DFT results

At the r²SCAN+rVV10 level, the reaction O-Hf(C5H5)(NMe2)2* + H2O → O-Hf(NMe2)2(OH)* + CpH (co-reactant's ligand exchange; following O-H* + HfCp(NMe2)3 → O-Hf(C5H5)(NMe2)2* + HNMe2; the grafted Hf is bonded to one O of the surface) on α-cristobalite SiO2(101) with 4.9 single silanols per nm² (1.63 nm² cell) shows a Bader partial charge of the reacting hafnium atom at the transition state of 2.59 e, a Bader partial charge of the reacting oxygen atom at the transition state of -1.26 e and a Bader partial charge of the reacting hydrogen atom at the transition state of 0.43 e.
According to DD-PBE0 on HSE06 geometries, S on O's site in InGaZnO4 (space group P2/m) (Ga and Zn ordered in rows, charge +1, spin 1/2, on the O site with 2 Ga and 2 Zn at a mean 2.03 Å, about Cs symmetry, nucleus: O with 1 Zn at 1.95 Å and 3 In at 2.17 to 2.18 Å, 2.94 Å from the atom with the most spin) (remark: this charge is never the stable one) has a ¹⁷O isotropic hyperfine coupling constant of -16.5 MHz, a ¹⁷O dipolar hyperfine coupling T (A∥ = a_iso + 2T) of -11.7 MHz, an oxygen-17 quadrupole coupling constant (QCC) of -0.85 MHz and an atomic spin population (Voronoi partitioning) of 0.069 electrons.
According to ωB97M-V//ωB97X-D3(BJ), gaseous ScCl3(CO) (name: carbonyltrichloroscandium) has a weight of Cl-centered 3p orbitals in the vertical-ionization hole orbital of 100 % and a r.m.s. radius of the orbital that loses an electron on vertical ionisation of 2.5 Å.
At the r2SCAN level, a Zn atom (neighbours O at 1.93, 1.97, 2.01, 2.18 and 2.37 Å; nearest metal Ga at 2.95 Å; 4.99 Å from the defect) at an O vacancy holding one H (charge 0; as H on metal; the missing O was bonded to 2 Ga and 1 Zn; nearest metals Ga at 1.9 Å, Ga at 2.0 Å, Zn at 2.3 Å, Ga at 3.2 Å and Ga at 3.3 Å) in a-Ga-Zn-O (cation ratio Ga:Zn = 5:1) (remark: a learned potential made the glass; it may ionize in a larger cell; this form is never the stable one in HSE06) shows a l = 0 component of the spin population in the atom's PAW augmentation sphere of 0.006 electrons, an atomic p spin population (PAW sphere) of 0.003 electrons and a net spin of d character in the atom's projector augmented-wave sphere of 0.001 electrons.
At the r²SCAN+rVV10 level, the reaction Hf(NMe2)4 → C8H23HfN4* + H* (by C-H scission; Hf(NMe2)4 = tetrakis(dimethylamido)hafnium) at a full inhibitor layer of C6H6 (bound by C6H6 → C6H6*; 2.5 per nm²), less one molecule per cell, on bare Ru(0001) (1.57 nm² cell) (remark: not checked against measurements; no path to this product was searched; the inhibitors move aside, over an unknown barrier) shows a reaction energy to the adsorbed products, relative to the separated reactants of -1.65 eV.
At the DD-PBE0 on HSE06 geometries level, the B_{Si}-V_{N} associate in β-silicon nitride (charge -1, spin 1/2, on the N site with 3 Si at a mean 1.73 Å, about Cs symmetry, nucleus: N with 3 Si at 1.73 to 1.74 Å, 4.49 Å from the atom with the most spin, mean of 2 alike) (remark: this charge is never the stable one) shows a ¹⁴N isotropic hyperfine coupling constant of 2.96 MHz, a ¹⁴N anisotropic hyperfine constant b (A∥ = a + 2b) of 0.19 MHz, a quadrupolar coupling constant C_Q for nitrogen-14 of -2.35 MHz and an atomic spin population (Voronoi partitioning) of 0.005 electrons.
At the RPBE//rev-vdW-DF2 level, the reaction Co(EtCp)2(g) + 2 SiH2I2(g) → CoSi2(s) + 2 cyclo[C(CHCH3)CHCHCHCH](g) + H2(g) + 4 HI(g) (remark: this method missed its lab check, putting depositions too far uphill) shows a reaction energy without zero-point or thermal corrections of 2.70 eV, a reaction free energy at 200 °C with each gas at 1 bar of -0.28 eV, a reaction free energy at 300 °C with each gas at 1 bar of -0.80 eV and a reaction free energy at 400 °C with each gas at 1 bar of -1.33 eV.
According to RPBE-D3//r²SCAN+rVV10, adsorption system of N2O on hydroxylated TiO2(001) (anatase), 4.7 terminal OH nm^-2 (non-dissociative adsorption, θ = 0.78 nm⁻²) (remark: not checked against measurements; the real surface's reconstruction is left out) has an adsorption energy, defined as E(adsorbate/surface) − E(surface) − E(free adsorbate) of -0.29 eV.
According to PBEsol, the Cu_{Al} defect in aluminum (remark: this method missed its lab check) has a triply degenerate eigenvalue of the elastic dipole tensor (> 0 for dilatation of the crystal) of -3.4 eV.
At the transition-state theory with Eckart tunneling on PBE0-D3(BJ)//ωB97X-D3(BJ) level, the gas-phase reaction Al(CH3CH(CH3)O)(CH3)2 + Si(CH3)(OSiH3)3 → Al(CH3)3 + Si(OSiH3)3(OCH(CH3)2) (second reactant: a molecular model of a methyl; surface modeled: a low-k organosilicate) (remark: not checked against measurements; another of the model's groups binds in the highest saddle, which may lie too low) shows a log₁₀[k_∞(100 °C)/(cm³ molec⁻¹ s⁻¹)] of -25.5, a log₁₀[k_∞(200 °C)/(cm³ molec⁻¹ s⁻¹)] of -24.0, a log₁₀[k_∞(300 °C)/(cm³ molec⁻¹ s⁻¹)] of -22.9 and a log₁₀[k_∞(400 °C)/(cm³ molec⁻¹ s⁻¹)] of -22.1.
At the LAK on r²SCAN geometries level, an O atom (bonded to 2 In and 2 Zn; 3.15 Å from the defect) at an O vacancy (charge +2; the missing O was bonded to 3 In and 1 Zn; nearest metals In at 2.4 Å, In at 2.4 Å, In at 2.5 Å, Zn at 2.5 Å and Zn at 3.2 Å) in a-InGaZnO (In:Ga:Zn = 4:1:1) (remark: such values missed their lab check; a learned potential made the glass; the sign means little, as η is near 1) shows a ¹⁷O C_Q of 2.84 MHz.
At the B2GP-PLYP-D3(BJ)//ωB97X-D3(BJ) level, the vapor-phase elimination of atomic I from SiOI to give SiO (remark: not checked against measurements) shows a bond dissociation energy D_0 of 0.57 eV.
At the ωB97M-V//r²SCAN+rVV10 level, AlMe2Cl adsorbed on 4H-SiC(000-1), with one H on each top C atom (non-dissociative adsorption, θ = 1.02 nm⁻²) (remark: not checked against measurements; counts from the monomer, though the vapour can be largely dimers) shows an adsorption energy, defined as E(adsorbate/surface) − E(surface) − E(free adsorbate) of -0.53 eV.
According to rev-vdW-DF2, the CoSi(100) slab with one In atom substituted at the Co site 4.3 Å below its Co/Si-terminated surface has a perpendicular height of indium measured from the outermost atoms of the clean surface of -4.28 Å, an In off-centering distance of 0.07 Å, a distance from the indium atom to its nearest silicon neighbor of 2.56 Å, a distance from the indium atom to its nearest cobalt neighbor of 2.62 Å, a Bader charge on In of 0.36 e and a maximum host-atom displacement of 0.35 Å.
According to r²SCAN with HSE06 band edges, the Cu_{i} defect in rhombohedral barium titanate (space group R3m, rhombohedral) (remark: a lower state may be missing) has a ZPL energy for electron capture by the +3 charge state of 2.56 eV, a Franck–Condon shift for electron capture at charge +3 of 0.78 eV, an average vibrational quantum for electron capture by a centre of charge +3 of 73 meV, a lower-bound estimate of the Huang–Rhys parameter S for electron trapping in charge state +3 of 10.7, a classical barrier for nonradiative electron capture in the +3 charge state of 1.01 eV and a luminescence band width at 300 K for capture of an electron by the defect with charge +3 of 0.60 eV.
According to HSE06, a Ga dangling bond (backed by three N) near the interface of Si3N4 on GaN(1-100) (0.7 Å into the GaN from interface 1, total charge 0, reaction: Ga• + H2 → Ga-H + H) (remark: one path at one site in one model; not checked against measurements) has an E_IS − E(DB⁰) − E(H2, gas) of 0.60 eV and a reaction energy for infinitely separated reactants and products of 1.53 eV.
At the HISS level, F_O in amorphous In-Ga-Zn-O (In:Ga:Zn = 1:3:6) (on the site of the oxygen atom that had bonds of 1.83, 2.04 and 2.13 Å to Ga, Zn and In, E_F at the bottom of the conduction band, with respect to ½F2 and ½O2) (remark: a learned potential made the glass; not checked against measurements; one site in one model) shows a charged-state formation energy (q = +1) of -0.29 eV and a charged-state formation energy (q = -1) of 0.16 eV.
According to r2SCAN, the Fe_{In} defect in c-indium oxide (In sublattice position coordinated by 6 O atoms, mean separation 2.19 Å, total spin magnetization 4 μB (charge state +1), 5 μB (charge state 0)) (remark: this method missed its lab check) has a (0/+) defect level above the top of the valence band of 0.68 eV and a (0/+) defect level below the bottom of the conduction band of 0.99 eV.
According to PBE0-D3(BJ)//ωB97X-D3(BJ), the gas-phase dissociation MoO(NMe2)2 → Mo(NMe2)2 + O (remark: not checked against measurements) has a bond dissociation energy D_0 of 6.42 eV.
According to rev-vdW-DF2, BBr3 in the solid state (crystal of discrete molecules packed in P63/m, 2 f.u. in the primitive cell) has a ρ of 3.447 g/cm3, a lattice constant a of 6.419 Å and a lattice constant c of 6.765 Å.
At the r²SCAN+rVV10 level, (1,3-cyclohexadiene)(p-cymene)ruthenium adsorbed on amorphous Al2O3 surface bearing 7.2 OH groups per nm² (in-plane cell area 1.11 nm²) (remark: includes a surface proton's move; one patch of a glass that a learned potential made; the slab has a lower form) shows a dipole moment change per cell upon adsorption (positive end outward = positive) of 0.19 e Å, a zero-point vibrational energy correction to E_ads of 0.03 eV and a ΔS_ads (harmonic, 250 °C, 1 bar) of -203 J/(mol K).
At the scalar-relativistic ωB97M-V level, an isolated Cl⁰–Lu⁰ atom pair (lowest-energy state found, separate α and β spatial orbitals) (remark: unlike r2SCAN's) shows a net number of unpaired electrons at 1 Å of 2.
At the harmonic transition-state theory on rev-vdW-DF2 level, the elementary step BHCl* + * → BH* + Cl* on Ni(111) (remark: this method missed its lab check on barriers; the saddle has no imaginary mode on a rigid slab) shows a 200 °C forward rate constant, log10(k/s⁻¹) of 7.5, a 300 °C forward rate constant, log10(k/s⁻¹) of 8.4, a 400 °C forward rate constant, log10(k/s⁻¹) of 9.0 and a log10(k_rev/s⁻¹) at 300 °C, per site at unit coverages of 6.3.
At the ωB97M-V//ωB97X-D3(BJ) level, the gas-phase dissociative ionization e⁻ + Si(OMe)3(O2CH) → Si(OMe)3 + O2CH⁺ (rearranged) + 2 e⁻ (remark: not checked against measurements) shows a 0 K thermochemical threshold energy of 13.07 eV.